Calculated properties

r2SCAN on r2SCAN+rVV10 geometries gives an m-ZrO2 (-111) slab in vacuum (P21/c, 6 cation layers) (2 H2O per face per 44 Å² cell, 2 Al_Zr and 1 O vacancy, surface-layer dopants) (remark: not checked against measurements; includes a lasting rearrangement of the host) a solution energy (taking up corundum and giving off monoclinic ZrO2) of 0.407 eV per Al.
r2SCAN+rVV10 predicts that a freestanding HfO2 membrane with (101) faces and 6 cation layers, derived from the tetragonal P42/nmc polymorph (indexed on a 3.6 × 3.6 × 5.2 Å cell, with 2 H2O taken up on each face, doped with 1 Al for Hf and 1 interstitial H per 45 Å² cell, dopants in the outermost cation layer at the face with the lower vacuum level before doping) (remark: not checked against measurements; the doped film is only metastable) has a solution energy (taking up corundum and H2O and giving off monoclinic HfO2) of -0.562 eV per Al.